Computed values

Task: estimate the RPBE ΔSCF on r²SCAN+rVV10 geometries result for a surface Ta atom (bonded to H and 10 Ta, and to C and Si of the adsorbate; 0.2 Å above the adsorbate-free surface's top heavy atom) beside reacted SiHMe3 (split into C3H9Si (on Ta) and H (on Ta)) on pristine Ta(110) (adsorption density 0.81 nm⁻²) (remark: its lab check passed, but had no case like this; other products may be lower).
Answer: EB(Ta 4f7/2) (EF = 0, calibrated to one experimental line) 22.08 eV and tantalum 4f7/2 core-electron binding energy shift (ΔCEBE) from the same level in the substrate 0.51 eV